Formula, Space group, Functional, C11 [GPa], C12 [GPa], C13 [GPa], C22 [GPa], C23 [GPa], C33 [GPa]
Y3Sc2Cu3 intermetallic, Immm, DFT-r2SCAN, 117, 43.8, 49.3, 114, 36.1, 119
magnesium vanadium oxide (Mg9V10O24), P-1, r2SCAN+U, 296, 109, 96.6, 278, 106, 345